Task: estimate the PW91 result for a thin (001)-oriented layer of Al₂Ti (thickness of about 12 Å, with substitution of the outermost Al by Ge).
Answer: density of states within about 0.2 eV of the Fermi level 0.517 states/eV per atom

Q: What does MACE-MPA-0 (machine-learned potential) give for Ga-site Sn (SnGa) in zinc-blende gallium(III) nitride (1 of 16 replaced)?
A: The substitution energy is 1.8 eV.

Q: What does PBE+D3(BJ) give for Te-site Bi (BiTe) in trigonal In₄TeSeS₂ (space group P3m1) (1 of 4 replaced) (remark: doubtful: the moment doesn't fit the electron count, so bands are partly filled on this k-mesh)?
A: The calculated gap between filled and empty levels is 0.000 eV.

Q: What does MACE-MPA-0 (machine-learned potential) give for orthorhombic MgGeN2 (space group Pna21)?
A: The volume is 12 Å³ per atom.

Task: estimate the DFT-LDA result for an isolated sheet of orthorhombic Sb₂SSeI₂ (space group Pmc2₁) (1-layer slab).
Answer: electron affinity 4.4 eV

Q: What does DFT (PBE) give for tetragonal NbAgLi₂S₄ (space group P4̄2m)?
A: The bulk modulus is 14 GPa.

Task: estimate the PBE0@PBE result for the (100) face of tetragonal zirconium oxide (ZrO₂) (space group P4₂/nmc) (d_slab = 7.2 Å).
Answer: ionization potential 7.6 eV

Task: estimate the PBE+D2 result for the (112̄0) face of hexagonal yttrium monotelluride (YTe) (space group P6₃/mmc) (d_slab = 10.6 Å) (remark: doubtful: it includes the strain energy of another functional's geometry).
Answer: surface energy 0.9 J/m²

Task: estimate the DFT (PBEsol) result for cubic PtVSi (space group F4̄3m).
Answer: lattice constant a 5.759 Å, density 9.532 g/cm³, mean distance to the nearest neighbour 2.494 Å and shortest distance between two atoms 2.494 Å

Task: estimate the DFT (PBE) result for a neutral H interstitial in GeSiC2 (space group P3m1) (36-atom cell, from the pure elements) (remark: doubtful: it includes the strain energy of another functional's geometry).
Answer: formation energy 3.4 eV

Q: What does r2SCAN+SOC give for Te substituting for Sb (site 2 of 4) in InGa3Sb4 (space group R3m) (1 in 16) (remark: doubtful: it includes the strain energy of another functional's geometry)?
A: The substitution energy is 0.2 eV.

Q: What does DFT (PBEsol) give for the (110) face of zinc-blende carborundum (13.9-Å-thick slab passivated with hydrogen)?
A: The electron affinity is 3.5 eV.

Q: What does DFT-LDA give for the (112̄0) face of rhombohedral Ti₄CN₃ (space group R3̄m) (d_slab = 7.5 Å) (remark: doubtful: it includes the strain energy of another functional's geometry)?
A: The surface energy is 3.5 J/m².

Task: estimate the DFT-LDA result for cubic ordered Sc₀.₇₅Al₀.₂₅N (space group P4̄3m).
Answer: calculated band gap 2.4 eV

Task: estimate the DFT-LDA result for the (110) face of tetragonal niobium monophosphide (NbP) (space group I4₁md) (d_slab = 5.8 Å).
Answer: surface energy 2.6 J/m²

Task: estimate the DFT (PBEsol) result for neutral antisite Re on the Ru sublattice (ReRu) in hexagonal Ru₃Re (space group P6₃/mmc) (24-atom supercell).
Answer: mean outward shift of the defect site's first shell of neighbours 0.003 Å and largest shift of a host atom 0.015 Å

Q: What does rev-vdW-DF2 give for Sn substituting for Zr (site 1 of 2) in HfZr3Nb2N6 (space group P-6m2) (16.7% Sn)?
A: The density of states within about 0.4 eV of the Fermi level is 0.323 states/eV per atom.

Q: What does DFT (PBEsol) give for the (110) face of tetragonal LiGe (space group I4₁/a) (d_slab = 10.5 Å)?
A: The density of states within about 0.2 eV of the Fermi level is 0.275 states/eV per atom.

Q: What does DFT-LDA give for an isolated sheet of monoclinic SnZrSe₄ (space group C2/m) (2L)?
A: The density of states within about 0.2 eV of the Fermi level is 0.248 states/eV per atom.

Task: estimate the DFT (PBEsol) result for the (112̄0) face of CuPt-ordered In₀.₅Ga₀.₅As (d_slab = 8.3 Å).
Answer: ionization potential 5.0 eV

Q: What does LAK give for the (112̄0) face of trigonal Al₂GaSb₃ (space group P3m1) (d_slab = 8.8 Å) (remark: doubtful: it includes the strain energy of another functional's geometry)?
A: The surface energy is 0.6 J/m².

Q: What does r2SCAN+rVV10 give for the (010) face of orthorhombic Mo₂Ta₃ (space group Fmmm) (d_slab = 6.9 Å)?
A: The calculated band gap is 0.0 eV.

Q: What does PET-OMat-S (machine-learned potential) give for the neutral N interstitial (Nᵢ) in orthorhombic NiPdSi₂ (space group Pmn2₁) (32-atom supercell, referenced to the pure elements)?
A: The formation energy is 1.1 eV.

Task: estimate the PET-OMat-S (machine-learned potential) result for the (110) face of tetragonal IrLaP (space group I4₁md) (d_slab = 7.3 Å).
Answer: surface energy 1.0 J/m²

Task: estimate the DFT (PBEsol) result for the (110) surface of zinc-blende CdS (space group F-43m) (10.5 Å film).
Answer: calculated band gap 1.5 eV
In experiments on bulk CdS (sphalerite, F-43m), the band gap is 2.42 eV (298 K).

Task: estimate the DFT (PBE) result for TiSiN2O (space group P21).
Answer: static dielectric constant 9

Q: What does MACE-MPA-0 (machine-learned potential) give for tetragonal ordered Sr₀.₅Ca₀.₅Te (space group P4/mmm)?
A: The volume is 36 Å³ per atom.

Task: estimate the DFT (PBE) result for the (110) surface of CsCl-type CsI (space group Pm-3m) (9.9 Å film).
Answer: ionization potential 4.9 eV
Experiment gives CsI (Pm-3m) an ionisation energy of 6.4 eV (photoemission threshold).

Q: What does r2SCAN meta-GGA give for rhombohedral ordered Ge₁.₅Si₁.₅N₄ (space group R3̄m)?
A: The calculated widest gap near the Fermi level is 2.122 eV and the calculated gap between filled and empty levels is 2.122 eV.

Task: estimate the DFT (PBEsol) result for the (112̄0) face of rhombohedral ordered AlP₀.₂As₀.₈ (space group R3m) (d_slab = 8.0 Å).
Answer: surface energy 0.8 J/m²

Task: estimate the r2SCAN meta-GGA result for the (001) surface of SrAg2Hg (space group Cmcm) (7.5 Å film).
Answer: work function 3.6 eV

Task: estimate the DFT (PBE) result for a neutral missing N atom (VN) (site 2 of 8) in monoclinic SnGeSi₄N₈ (space group Pm) (28-atom supercell).
Answer: mean outward shift of the defect site's first shell of neighbours -0.012 Å and largest shift of a host atom 1.278 Å